Task: estimate the r2SCAN+rVV10 result for ordered Hg0.75Zn0.25Te [I-42m, no. 121].
Answer: bulk elastic modulus 45 GPa

Q: What does r2SCAN+rVV10 give for La3ScO [Pm-3m]?
A: The bulk elastic modulus is 60 GPa.

Q: What does r²SCAN give for ordered MgSe0.5S0.5 [P-4m2, no. 115]?
A: The bulk elastic modulus is 54 GPa.

Task: estimate the r²SCAN result for HfRhPd4 [Cmmm, no. 65].
Answer: bulk elastic modulus 194 GPa

Q: What does r²SCAN give for Na5UO5 [C2/m, no. 12]?
A: The bulk elastic modulus is 62 GPa.

Task: estimate the r²SCAN result for Li2InAlTe4 [I-4, no. 82].
Answer: bulk elastic modulus 28 GPa

Q: What does PBEsol give for Zr6FeGa2 [P-62m, no. 189]?
A: The bulk elastic modulus is 117 GPa.

Q: What does r²SCAN give for YSbSe3 [P21/m, no. 11]?
A: The bulk elastic modulus is 22 GPa.